Computed values

[TM] NbSn₂S₄Se₂ in C2/m, 2D sheet, 3 layers thick: density of electronic states g(E) within roughly 0.2 eV on either side of the Fermi level = 0.236 states/eV per atom
[HSE06+D3] TiS2I2 in C2/m: calculated smallest direct gap = 1.806 eV
[HSE06+D3(BJ)] Al2Te2S3 in C2/m: mean atomic volume = 24 Å^3/atom
[v2-sregTM] Ti₅Cr₃N₈ in P4mm: density of electronic states g(E) within roughly 0.4 eV on either side of the Fermi level = 0.357 states/eV per atom, DOS spin polarization near EF = -11.24 %, maximum site-projected spin moment = 2.430 μ_B